First-principles data

crystal  symmetry  method  result
Li₂SrPaF₈  I4̄, no. 82  r2SCAN  volume 13.4 Å³ per atom
NaPtIrO₄  Imma, no. 74  r²SCAN shifted to the HSE06 gap  refractive index at long wavelengths 2.47; electronic permittivity 6.09; refractive index at 589 nm 2.84; birefringence at long wavelengths 0.106; birefringence at 589 nm 0.216; onset of direct absorption at 1 per μm 2.05 eV